Simulation summary

At the DFT (LDA) level, the (11-20) surface of InGaTe2 (R-3m) (6.3-Å-thick slab) shows a DOS within ~0.2 eV of E_F of 0.282 states/eV per atom. At the DFT-PBEsol level, the (1 0 0) surface of Si3C2Ge (I-4m2) (4.9-Å-thick slab) shows a DOS within ~0.2 eV of E_F of 0.358 states/eV per atom. According to vdW-DF, the (11-20) surface of AlCu (R-3m) (7.0-Å-thick slab) has a DOS within ~0.2 eV of E_F of 0.339 states/eV per atom. According to DFT (LDA), the (1 0 1) surface of WNi (P4/mmm) (10.8-Å-thick slab) has a DOS within ~0.2 eV of E_F of 0.812 states/eV per atom. According to DFT-r2SCAN, the (1 1 0) surface of WMoN2 (Pmm2) (9.1-Å-thick slab) has a DOS within ~0.2 eV of E_F of 0.627 states/eV per atom. At the SCC-DFTB (tight binding) level, the (10-11) surface of Ag (R-3m) (9.8-Å-thick slab) shows a DOS within ~0.2 eV of E_F of 0.337 states/eV per atom. According to AM05, the (0 0 1) surface of CoNiSi2 (P2_1) (13.3-Å-thick slab) has a DOS within ~0.2 eV of E_F of 0.471 states/eV per atom. According to DFT-PBE, the (11-20) surface of CoCu (P-6m2) (5.0-Å-thick slab) has a DOS within ~0.2 eV of E_F of 1.091 states/eV per atom, a spin polarisation near the Fermi level of -62.69 % and a largest single-site spin moment (m_max) of 1.884 μB.